Crystal, Symmetry, Case, Theory, Remark, Result, lab value
Mo3Fe3N, Fd-3m, -3% uniaxial strain along [110], PBE, not the ground state; doubtful, ρ 9.411 g/cm3; mean nearest-neighbour distance 2.204 Å; minimum first-shell coordination distance d_min of Mo 2.081 Å; d_max from Mo to its first coordination shell 2.131 Å; average lateral strain 1.241 %, -
GeBi2S2Te2, Imm2, -, PBE, -, ρ 5.644 g/cm3; mean nearest-neighbour distance 2.704 Å; length of lattice vector a 5.675 Å; b 6.052 Å; length of lattice vector c 13.87 Å; d_avg (Bi site to first-shell neighbours) 2.994 Å, -
chromium iron cobalt silicide CrFeCo₆Si₈, R3, -, PBEsol, -, ρ 6.597 g/cm3; mean nearest-neighbour distance 2.286 Å; length of lattice vector a 6.247 Å; length of lattice vector c 15.33 Å; average Cr-site bond length (13 nearest neighbors) 2.536 Å, -
B₆N₅Sb, R32, -, rev-vdW-DF2, -, ρ 3.274 g/cm3; mean nearest-neighbour distance 1.548 Å; length of lattice vector a 4.741 Å; length of lattice vector c 20.06 Å; average Sb-site bond length (3 nearest neighbors) 1.961 Å, -
Ta6AuCu, Pm-3, -, PBEsol, -, ρ 16.58 g/cm3; mean nearest-neighbour distance 2.630 Å; length of lattice vector a 5.128 Å; average Cu-site bond length (12 nearest neighbors) 2.864 Å, -
WSe3, P-421m, -, PBE+D3(BJ), -, ρ 5.937 g/cm3; mean nearest-neighbour distance 2.366 Å; length of lattice vector a 9.747 Å; length of lattice vector c 4.954 Å; shortest W–X distance (X any atom) 2.358 Å, -
barium aluminum ruthenium oxide BaAl₂RuO₆, R32, -, PBEsol, -, ρ 5.885 g/cm3; mean nearest-neighbour distance 1.936 Å; length of lattice vector a 5.297 Å; length of lattice vector c 13.53 Å; average Ru-site bond length (3 nearest neighbors) 1.946 Å, -
In₃AlP₂N₂, Ima2, -, PBE, -, ρ 4.925 g/cm3; mean nearest-neighbour distance 2.174 Å; length of lattice vector a 7.591 Å; b 7.590 Å; length of lattice vector c 10.80 Å, -
aluminum yttrium nitride Al₅YN₆, P4/mmm, -, r2SCAN, -, ρ 4.418 g/cm3; mean nearest-neighbour distance 1.968 Å; length of lattice vector a 3.056 Å; length of lattice vector c 12.39 Å; average Y-site bond length (6 nearest neighbors) 2.223 Å, -
2H-WTe₂, -, -, rev-vdW-DF2, doubtful, ρ 9.422 g/cm3; length of lattice vector c 14.21 Å, WTe2 (Pmn21): density = 9.43 g/cm³
beta-Ge3N4, P63/m, started as P63, PBE, -, ρ 5.118 g/cm3; mean nearest-neighbour distance 1.852 Å; length of lattice vector a 8.122 Å; length of lattice vector c 3.111 Å; shortest Ge–X distance (X any atom) 1.850 Å, "a = 8.032, c = 3.078 Å (β); Ge3N4 (phase not stated): density = 5.25 g/cm³ (300 K)"
Na2ZnGeO4, Pmm2, -, PBEsol, -, ρ 4.892 g/cm3; mean nearest-neighbour distance 2.031 Å; length of lattice vector a 2.913 Å; b 4.293 Å; length of lattice vector c 6.732 Å; average Zn-site bond length (6 nearest neighbors) 2.126 Å, -